DFT results

dried a-SiO2 with strained, exposed Si atoms and 1.4 free OH groups per nm², C atom (in C4H12NSi; bonded to 3 H and C; one of 2 alike) of reacted SiH2(NEt2)2 (split into C4H12NSi (on O) and C4H10N (on Si)), surface coverage 0.69 nm⁻² by HSE06 ΔSCF on r2SCAN+rVV10 geometries (remark: its lab check passed, but had no case like this; one small patch, and a learned potential made the glass; the surface is metastable, as it has a lower form; other products may be lower) -> core-level C 1s binding energy (from the vacuum level of the adsorbate-free surface, calibrated to one measured line) 290.50 eV